Computed values

crystal, symmetry, system, functional, E_form [eV]
Zr-Ag compound ZrAg, "R3̄m, No. 166", "neutral zirconium-site vacancy (V_Zr), supercell of 32 atoms, under zirconium-rich conditions", r2SCAN meta-GGA, 1.2